DFT results

the reaction Si3H8* → SiH3SiH2* + SiH3* on Si-terminated CoSi2(111) precovered with 6.3 CH2CHCH2 per nm², 1.12 nm² cell
functional: harmonic transition-state theory on rev-vdW-DF2
remark: this method missed its lab check on clean surfaces' barriers; the surface itself rearranges; the layer rearranges into a higher form than its reference, and a lower one may exist; the search may have missed a lower arrangement of the layer; no saddle, and the path may rise further
log10 of the reverse reaction rate per site in s⁻¹ at unit coverages and 300 °C: 5.3

dissociation step *W(C6H6)2 → *W(C6H6) + *C6H6 on the (110) facet of W
functional: harmonic transition-state theory on RPBE//rev-vdW-DF2
remark: an adsorbate's ring lies on the surface, and has nearly left its metal; the path may rise further; only an estimate, as no saddle converged
log10 of the reverse reaction rate per site in s⁻¹ at unit coverages and 300 °C: -23.7

fragmentation of adsorbed Rh(PF3) into one Rh adatom and adsorbed PF3 on Rh(111) already carrying 6.0 P adatoms per square nanometer, in-plane cell area 1.01 nm²
functional: harmonic transition-state theory on optB88-vdW//rev-vdW-DF2
remark: the same calculation in rev-vdW-DF2 missed its lab check on clean surfaces' barriers; the surface itself rearranges; the barrier may be too high, as the path starts above the reactants' lowest state
log10 of the reverse reaction rate per site in s⁻¹ at unit coverages and 300 °C: 4.8

surface reaction SiH3Cl* → SiH3* + Cl* over PtSi(011), Si-terminated, axes b < a < c, with a preadsorbed Si density of 15.8 per nm², in-plane cell area 1.58 nm²
functional: harmonic transition-state theory on RPBE//rev-vdW-DF2
remark: the surface itself rearranges; the layer rearranges into a lower form than its reference; the search may have missed a lower arrangement of the layer
log10 of the reverse reaction rate per site in s⁻¹ at unit coverages and 300 °C: -3.1

the reaction CoCp(CO)2* → Co(cyclo[CCHCHCHCH])(CO)2* + H* on Co(0001)
functional: harmonic transition-state theory on rev-vdW-DF2
remark: this method missed its lab check on barriers; a ligand is bound by another atom than usual; an adsorbate's ring lies on the surface, and has nearly left its metal; a lower path, on which other bonds change too, may exist
log10 of the reverse reaction rate per site in s⁻¹ at unit coverages and 300 °C: 4.8

H transfer to the surface (Si2H6* → SiH3SiH2* + H*) on the Si-terminated Mo3Si(110) slab with a preadsorbed Br layer of 7.4 atoms nm⁻², in-plane cell area 1.35 nm²
functional: harmonic transition-state theory on rev-vdW-DF2
remark: this method missed its lab check on clean surfaces' barriers; the layer rearranges into a higher form than its reference, and a lower one may exist; an adsorbed state may be short-lived
log10 of the reverse reaction rate per site in s⁻¹ at unit coverages and 300 °C: 6.9

CCO* dissociation to C2* + O* on O/Mo(321) with an initial coverage of 18.9 O atoms/nm², in-plane cell area 1.11 nm²
functional: harmonic transition-state theory on rev-vdW-DF2
remark: this method missed its lab check on clean surfaces' barriers; the surface itself rearranges; the layer rearranges into a higher form than its reference, and a lower one may exist; an adsorbed state may be short-lived; the layer has a lower arrangement that the search missed; the barrier may be too high, as the path starts above the reactants' lowest state; counts from the reactant's rearranged layer; the top may be too high, as its layer is in a higher form than the reactant's; may include a further rebuilding of the surface
log10 of the reverse reaction rate per site in s⁻¹ at unit coverages and 300 °C: -9.2

splitting of SiH3SiH2SiH2* into SiH3SiH2* and SiH2* on the scandium/silicon-terminated (010) face of ScSi (c the shortest axis, b the longest)
functional: harmonic transition-state theory on rev-vdW-DF2
remark: this method missed its lab check on barriers
log10 of the reverse reaction rate per site in s⁻¹ at unit coverages and 300 °C: 3.6

SiH2I2* → SiH2I* + I* step on Ni/Si-terminated NiSi(111) carrying 1.9 preadsorbed N,N'-dimethylacetamidinate (Me-amd) ligands per nm², 1.54 nm² cell, Me-amd: N,N'-dimethylacetamidinate
functional: harmonic transition-state theory on rev-vdW-DF2
remark: this method missed its lab check on clean surfaces' barriers; the layer rearranges into a higher form than its reference, and a lower one may exist; the saddle has no imaginary mode on a rigid slab; the search may have missed a lower arrangement of the layer; the barrier may be too low, as DFT didn't follow the whole path; may be too fast, as any rise to the separated fragments isn't counted
log10 of the reverse reaction rate per site in s⁻¹ at unit coverages and 300 °C: 0.5

SiH3CH3* → SiH2CH3* + H* step on a CoSi(100) slab with Co/Si termination and 1.3 iPr-amd per nm² already adsorbed, 1.56 nm² cell, iPr-amd: N,N'-diisopropylacetamidinate
functional: harmonic transition-state theory on optB88-vdW//rev-vdW-DF2
remark: the same calculation in rev-vdW-DF2 missed its lab check on clean surfaces' barriers
log10 of the reverse reaction rate per site in s⁻¹ at unit coverages and 300 °C: 8.4
base-10 logarithm of the reaction probability per incident gas molecule at 300 °C, if not blocked by the layer: 0.0

the reaction Si2H6* → SiH3SiH2* + H* on Si-terminated NbSi2(10-12) precovered with 3.9 N(CH3)2 per nm², 1.53 nm² cell
functional: harmonic transition-state theory on rev-vdW-DF2
remark: this method missed its lab check on clean surfaces' barriers; the surface itself rearranges; the layer rearranges into a higher form than its reference, and a lower one may exist; an adsorbed state may be short-lived
log10 of the reverse reaction rate per site in s⁻¹ at unit coverages and 300 °C: 5.0

Ru(cyclo[CCHCHCHCHCH])* dissociation on Al/Ru-terminated RuAl(110) (yielding Ru* + cyclo[CCHCHCHCHCH]*)
functional: harmonic transition-state theory on rev-vdW-DF2
remark: this method missed its lab check on barriers; the saddle has no imaginary mode on a rigid slab
log10 of the reverse reaction rate per site in s⁻¹ at unit coverages and 300 °C: 9.1

reaction Hf(CH3)2(NH3)Cp2* → Hf(CH3)2Cp2* + NH3* on Hf/N-terminated HfN(100)
functional: harmonic transition-state theory on RPBE//rev-vdW-DF2
remark: an adsorbed state has a lower form, perhaps behind a barrier; no saddle was found on the path
log10 of the reverse reaction rate per site in s⁻¹ at unit coverages and 300 °C: 5.7

HCHO* dissociating to HCO* + H* on Ru(0001) at 3.1 Me-amd/nm², 1.59 nm² cell, Me-amd: N,N'-dimethylacetamidinate
functional: harmonic transition-state theory on r2SCAN+rVV10//rev-vdW-DF2
remark: the same calculation in rev-vdW-DF2 missed its lab check on clean surfaces' barriers; an adsorbed state may be short-lived
log10 of the reverse reaction rate per site in s⁻¹ at unit coverages and 300 °C: 7.4

AlI3* → AlI2* + I* on Al/Rh-terminated RhAl(110)
functional: harmonic transition-state theory on rev-vdW-DF2
remark: this method missed its lab check on barriers; a pose with a barely broken bond is lower; it probably has a faster way to split; no saddle, as the path falls straight to the products
log10 of the reverse reaction rate per site in s⁻¹ at unit coverages and 300 °C: 9.8

the reaction H2* + I* → HI* + H* on Al-terminated Al3Ti(110) precovered with 6.4 I per nm², 1.4 nm² cell
functional: harmonic transition-state theory on optB88-vdW//rev-vdW-DF2
remark: the same calculation in rev-vdW-DF2 missed its lab check on clean surfaces' barriers; the layer has a lower arrangement that the search missed; the surface itself rearranges; may be too fast, as any rise to the separated fragments isn't counted; a reactant or product has no intact minimum
log10 of the reverse reaction rate per site in s⁻¹ at unit coverages and 300 °C: 6.0